Computed values

RPBE gives the clean TiN(100) surface with an adsorbed Pt_5 cluster (lowest-energy isomer identified, without surface reaction) (remark: the same calculation in r2SCAN+rVV10 missed its lab check; a larger cell may hold a lower, longer shape) an average adatom–adatom binding energy per atom of the cluster, isolated-adatom reference (positive = attractive) of 0.57 eV, a binding energy of one atom to the rest of the adsorbed cluster, relative to an isolated adatom (positive if bound) of 0.75 eV, a ΔE per atom relative to bulk metal of 0.82 eV, an average binding energy per atom of the supported cluster, free-atom reference (positive = bound) of 4.01 eV and a ΔE of fission into supported clusters of size 3 and 2 of 0.91 eV. DFT-PBEsol predicts that Mg_4 on clean α-Al2O3(0001) (lowest-energy isomer identified, without surface reaction) (remark: the same calculation in r2SCAN+rVV10 missed its lab check; the flat form isn't level) has an average adatom–adatom binding energy per atom of the cluster, isolated-adatom reference (positive = attractive) of 0.33 eV, a binding energy of one atom to the rest of the adsorbed cluster, relative to an isolated adatom (positive if bound) of 0.06 eV, a ΔE per atom relative to bulk metal of 0.09 eV, an average binding energy per atom of the supported cluster, free-atom reference (positive = bound) of 1.62 eV and a ΔE of fission into supported clusters of size 2 and 2 of 1.45 eV. r2SCAN+rVV10 predicts that a cluster of 2 Mo atoms on α-cristobalite SiO2(101) terminated by 2.4 OSi(CH3)3 and 2.4 OH groups per square nanometer (lowest-energy isomer identified, without surface reaction) (remark: this method missed its lab check; an atom lies within the surface; may include a change of the surface itself; rests on an intact structure that is metastable against reacting with the surface) has an average adatom–adatom binding energy per atom of the cluster, isolated-adatom reference (positive = attractive) of 1.32 eV and a binding energy of one atom to the rest of the adsorbed cluster, relative to an isolated adatom (positive if bound) of 2.64 eV. rev-vdW-DF2 gives monolayer WSe2 with an adsorbed Co_2 cluster (lowest-energy isomer identified, without surface reaction) (remark: the same calculation in r2SCAN+rVV10 missed its lab check; an atom lies within the surface; rests on an intact structure that is metastable against reacting with the surface; the flat form isn't level) an average adatom–adatom binding energy per atom of the cluster, isolated-adatom reference (positive = attractive) of 0.52 eV, a binding energy of one atom to the rest of the adsorbed cluster, relative to an isolated adatom (positive if bound) of 1.03 eV, a ΔE per atom relative to bulk metal of 2.58 eV and an average binding energy per atom of the supported cluster, free-atom reference (positive = bound) of 2.59 eV. rev-vdW-DF2 predicts that W_3 on fully CH3-terminated Si(111) (one CH3 on each top Si atom) (lowest-energy isomer identified, without surface reaction) (remark: the same calculation in r2SCAN+rVV10 missed its lab check; may include a change of the surface itself; rests on an intact structure that is metastable against reacting with the surface; the flat form isn't level) has an average adatom–adatom binding energy per atom of the cluster, isolated-adatom reference (positive = attractive) of 3.50 eV, a binding energy of one atom to the rest of the adsorbed cluster, relative to an isolated adatom (positive if bound) of 5.34 eV, a ΔE per atom relative to bulk metal of 4.97 eV and an average binding energy per atom of the supported cluster, free-atom reference (positive = bound) of 3.76 eV. RPBE predicts that 5-atom gold cluster on the (111) surface of silver (lowest-energy isomer identified, without surface reaction) (remark: the same calculation in r2SCAN+rVV10 missed its lab check; a larger cell may hold a lower, longer shape) has an average adatom–adatom binding energy per atom of the cluster, isolated-adatom reference (positive = attractive) of 0.09 eV, a binding energy of one atom to the rest of the adsorbed cluster, relative to an isolated adatom (positive if bound) of 0.21 eV, a ΔE per atom relative to bulk metal of 0.24 eV, an average binding energy per atom of the supported cluster, free-atom reference (positive = bound) of 2.22 eV and a ΔE of fission into supported clusters of size 3 and 2 of 0.21 eV. RPBE gives a 2-atom Zn cluster on Ru(0001) (lowest form found, unreacted with the surface) (remark: the same calculation in r2SCAN+rVV10 missed its lab check) an average adatom–adatom binding energy per atom of the cluster, isolated-adatom reference (positive = attractive) of -0.02 eV, a binding energy of one atom to the rest of the adsorbed cluster, relative to an isolated adatom (positive if bound) of -0.04 eV, a ΔE per atom relative to bulk metal of -0.47 eV and an average binding energy per atom of the supported cluster, free-atom reference (positive = bound) of 1.21 eV. DFT-PBEsol gives a 6-atom Cu cluster on θ-TaN(0001) with a full layer of NH in the sites of the next N (lowest-energy isomer identified, without surface reaction) (remark: the same calculation in r2SCAN+rVV10 missed its lab check; an idealized termination) an average adatom–adatom binding energy per atom of the cluster, isolated-adatom reference (positive = attractive) of 0.52 eV, a binding energy of one atom to the rest of the adsorbed cluster, relative to an isolated adatom (positive if bound) of 0.92 eV, a ΔE per atom relative to bulk metal of 1.54 eV, an average binding energy per atom of the supported cluster, free-atom reference (positive = bound) of 2.54 eV, a ΔE of fission into supported clusters of size 4 and 2 of 1.69 eV and a ΔE of fission into supported clusters of size 3 and 3 of 1.00 eV. DFT-PBEsol predicts that Pt_4 on clean W-terminated WC(0001) (lowest-energy isomer identified, without surface reaction) (remark: the same calculation in r2SCAN+rVV10 missed its lab check; a larger cell may hold a lower, longer shape) has an average adatom–adatom binding energy per atom of the cluster, isolated-adatom reference (positive = attractive) of 0.12 eV, a binding energy of one atom to the rest of the adsorbed cluster, relative to an isolated adatom (positive if bound) of 0.19 eV, a ΔE per atom relative to bulk metal of -0.67 eV and a ΔE of fission into supported clusters of size 2 and 2 of 0.35 eV. r2SCAN+rVV10 predicts that Fe_6/graphene (lowest-energy isomer identified, without surface reaction) (remark: this method missed its lab check) has an average adatom–adatom binding energy per atom of the cluster, isolated-adatom reference (positive = attractive) of 1.96 eV, a binding energy of one atom to the rest of the adsorbed cluster, relative to an isolated adatom (positive if bound) of 2.90 eV, a ΔE per atom relative to bulk metal of 2.27 eV, an average binding energy per atom of the supported cluster, free-atom reference (positive = bound) of 2.61 eV, a ΔE of fission into supported clusters of size 4 and 2 of 4.05 eV and a ΔE of fission into supported clusters of size 3 and 3 of 4.22 eV. r2SCAN+rVV10 gives 3-atom tantalum cluster on the (111) surface of iridium (lowest-energy isomer identified, without surface reaction) (remark: this method missed its lab check) an average adatom–adatom binding energy per atom of the cluster, isolated-adatom reference (positive = attractive) of -0.34 eV, a binding energy of one atom to the rest of the adsorbed cluster, relative to an isolated adatom (positive if bound) of -0.48 eV, a ΔE per atom relative to bulk metal of 0.31 eV and an average binding energy per atom of the supported cluster, free-atom reference (positive = bound) of 7.99 eV. DFT-PBEsol predicts that 4-atom silver cluster on the (100) surface of copper (lowest-energy isomer identified, without surface reaction) (remark: the same calculation in r2SCAN+rVV10 missed its lab check) has an average adatom–adatom binding energy per atom of the cluster, isolated-adatom reference (positive = attractive) of 0.21 eV, a binding energy of one atom to the rest of the adsorbed cluster, relative to an isolated adatom (positive if bound) of 0.31 eV, a ΔE per atom relative to bulk metal of 0.12 eV, an average binding energy per atom of the supported cluster, free-atom reference (positive = bound) of 2.97 eV and a ΔE of fission into supported clusters of size 2 and 2 of 0.36 eV. RPBE predicts that 4-atom molybdenum cluster on the (110) surface of tungsten (lowest-energy isomer identified, without surface reaction) (remark: the same calculation in r2SCAN+rVV10 missed its lab check) has an average adatom–adatom binding energy per atom of the cluster, isolated-adatom reference (positive = attractive) of 0.22 eV, a binding energy of one atom to the rest of the adsorbed cluster, relative to an isolated adatom (positive if bound) of 0.50 eV, a ΔE per atom relative to bulk metal of 0.38 eV, an average binding energy per atom of the supported cluster, free-atom reference (positive = bound) of 5.27 eV and a ΔE of fission into supported clusters of size 2 and 2 of 0.61 eV. HSE06+D3(BJ)//r2SCAN+rVV10 gives a 2-atom Rh cluster on monolayer 1T-SnS2 (lowest form found, unreacted with the surface) (remark: the same calculation in r2SCAN+rVV10 missed its lab check; rests on an intact structure that is metastable against reacting with the surface; the flat form isn't level) an average adatom–adatom binding energy per atom of the cluster, isolated-adatom reference (positive = attractive) of -0.59 eV, a binding energy of one atom to the rest of the adsorbed cluster, relative to an isolated adatom (positive if bound) of -1.18 eV and an average binding energy per atom of the supported cluster, free-atom reference (positive = bound) of 3.66 eV. r2SCAN+rVV10 predicts that the Au_2 cluster on H-terminated 4H-SiC(0001) (one H per top-layer Si atom) (most stable structure found, including reactions with the surface) (remark: this method missed its lab check; it reacts with the surface, and a lower structure may well be missing) has an average adatom–adatom binding energy per atom of the cluster, isolated-adatom reference (positive = attractive) of 1.04 eV, a ΔE per atom relative to bulk metal of 1.50 eV and an average binding energy per atom of the supported cluster, free-atom reference (positive = bound) of 2.32 eV. DFT-PBEsol predicts that a 5-atom Au cluster on the bare, p(2×2)-reconstructed Ge(100) surface with buckled dimers (lowest-energy isomer identified, without surface reaction) (remark: the same calculation in r2SCAN+rVV10 missed its lab check; may include a change of the surface itself; rests on an intact structure that is metastable against reacting with the surface) has an average adatom–adatom binding energy per atom of the cluster, isolated-adatom reference (positive = attractive) of 0.41 eV, a binding energy of one atom to the rest of the adsorbed cluster, relative to an isolated adatom (positive if bound) of 0.66 eV, a ΔE per atom relative to bulk metal of 0.34 eV, an average binding energy per atom of the supported cluster, free-atom reference (positive = bound) of 3.39 eV and a ΔE of fission into supported clusters of size 3 and 2 of 1.09 eV. r2SCAN+rVV10 predicts that a 5-atom Au cluster on bare β-Si3N4(0001) (lowest form found, unreacted with the surface) (remark: this method missed its lab check; the surface is metastable, as it has a lower form) has an average adatom–adatom binding energy per atom of the cluster, isolated-adatom reference (positive = attractive) of 0.61 eV, a binding energy of one atom to the rest of the adsorbed cluster, relative to an isolated adatom (positive if bound) of 0.60 eV, a ΔE per atom relative to bulk metal of 0.42 eV, an average binding energy per atom of the supported cluster, free-atom reference (positive = bound) of 3.40 eV and a ΔE of fission into supported clusters of size 3 and 2 of 0.19 eV. rev-vdW-DF2 predicts that a 5-atom Cu cluster on bare bixbyite In2O3(111) (lowest-energy isomer identified, without surface reaction) (remark: the same calculation in r2SCAN+rVV10 missed its lab check) has an average adatom–adatom binding energy per atom of the cluster, isolated-adatom reference (positive = attractive) of 0.02 eV, a binding energy of one atom to the rest of the adsorbed cluster, relative to an isolated adatom (positive if bound) of -0.23 eV, a ΔE per atom relative to bulk metal of 0.89 eV and an average binding energy per atom of the supported cluster, free-atom reference (positive = bound) of 2.71 eV. RPBE gives 4-atom copper cluster on the (0001) surface of titanium (lowest-energy isomer identified, without surface reaction) (remark: the same calculation in r2SCAN+rVV10 missed its lab check; the slab's magnetism may be an artefact) an average adatom–adatom binding energy per atom of the cluster, isolated-adatom reference (positive = attractive) of 0.17 eV, a binding energy of one atom to the rest of the adsorbed cluster, relative to an isolated adatom (positive if bound) of 0.27 eV, a ΔE per atom relative to bulk metal of -0.17 eV, an average binding energy per atom of the supported cluster, free-atom reference (positive = bound) of 3.21 eV and a ΔE of fission into supported clusters of size 2 and 2 of 0.19 eV. DFT-PBEsol predicts that a 3-atom Cu cluster on bare α-MoO3(010) (lowest form found, unreacted with the surface) (remark: the same calculation in r2SCAN+rVV10 missed its lab check; may include a change of the surface itself) has an average adatom–adatom binding energy per atom of the cluster, isolated-adatom reference (positive = attractive) of -0.04 eV, a binding energy of one atom to the rest of the adsorbed cluster, relative to an isolated adatom (positive if bound) of -0.40 eV, a ΔE per atom relative to bulk metal of 1.12 eV and an average binding energy per atom of the supported cluster, free-atom reference (positive = bound) of 2.96 eV. DFT-PBEsol predicts that Bi_6 on monolayer h-BN (lowest-energy isomer identified, without surface reaction) (remark: the same calculation in r2SCAN+rVV10 missed its lab check) has an average adatom–adatom binding energy per atom of the cluster, isolated-adatom reference (positive = attractive) of 2.35 eV, a binding energy of one atom to the rest of the adsorbed cluster, relative to an isolated adatom (positive if bound) of 2.92 eV, an average binding energy per atom of the supported cluster, free-atom reference (positive = bound) of 2.40 eV, a ΔE of fission into supported clusters of size 4 and 2 of 1.47 eV and a ΔE of fission into supported clusters of size 3 and 3 of 3.00 eV. DFT-PBEsol gives a 6-atom Rh cluster on bare monoclinic HfO2(-111) (lowest form found, unreacted with the surface) (remark: the same calculation in r2SCAN+rVV10 missed its lab check; rests on an intact structure that is metastable against reacting with the surface) an average adatom–adatom binding energy per atom of the cluster, isolated-adatom reference (positive = attractive) of 1.45 eV and a binding energy of one atom to the rest of the adsorbed cluster, relative to an isolated adatom (positive if bound) of 1.70 eV. r2SCAN+rVV10 gives a 2-atom Ru cluster on bare C54-TiSi2(001) (most stable structure found, including reactions with the surface) (remark: this method missed its lab check; may include a change of the surface itself; it reacts with the surface, and a lower structure may well be missing; the thin slab distorts; the surface is metastable, as it has a lower form) an average adatom–adatom binding energy per atom of the cluster, isolated-adatom reference (positive = attractive) of -0.64 eV, a ΔE per atom relative to bulk metal of -0.15 eV and an average binding energy per atom of the supported cluster, free-atom reference (positive = bound) of 6.82 eV. RPBE predicts that the clean ZrN(100) surface with an adsorbed W_6 cluster (lowest-energy isomer identified, without surface reaction) (remark: the same calculation in r2SCAN+rVV10 missed its lab check; the program warned about an electronic state) has an average adatom–adatom binding energy per atom of the cluster, isolated-adatom reference (positive = attractive) of 2.06 eV, a binding energy of one atom to the rest of the adsorbed cluster, relative to an isolated adatom (positive if bound) of 2.55 eV, a ΔE per atom relative to bulk metal of 2.07 eV, an average binding energy per atom of the supported cluster, free-atom reference (positive = bound) of 5.59 eV, a ΔE of fission into supported clusters of size 4 and 2 of 3.24 eV and a ΔE of fission into supported clusters of size 3 and 3 of 4.69 eV.